Simulation summary

When the reaction CH3* → CH3(g) (desorption of a radical) at a surface N atom on GaN(000-1) with co-adsorbed H on surrounding sites (3/4 ML H, with an H-terminated N neighbour, 1.05 nm² supercell) is calculated with r2SCAN+rVV10, the length of the N-C bond before it breaks is 1.48 Å.